Calculated properties

bare bixbyite In2O3(111) surface, ligand transfer O* + BF3 → O-BF2* + F*, which hands F to a top In atom (originally bonded to 5 O), simulation cell with a 1.78 nm² cross-section parallel to the surface | r2SCAN+rVV10 (remark: the ligand ends on another atom) | F-In distance in the product between the atoms that were meant to bond 3.65 Å | length of the newly formed B-O bond in the product 1.35 angstrom